Calculated properties

Within r²SCAN, Ga on Al's site near the interface of amorphous Al2O3 on amorphous In3GaZn2O8 (0.6 Å into the amorphous Al2O3 from interface 2, at a site bonded to 5 O) (remark: one site in one model; shallow levels aren't counted) is found to have a stable charge across the gap of amorphous In3GaZn2O8 of 0.00 e.
Within HSE, interstitial Zn near the a-HfO2/a-In3GaZn2O8 interface (7.0 Å into the amorphous In3GaZn2O8 from interface 2, bonded to 4 O at charge +2) (remark: one site in one model; shallow levels aren't counted) is found to have a stable charge across the gap of amorphous In3GaZn2O8 of 2 e.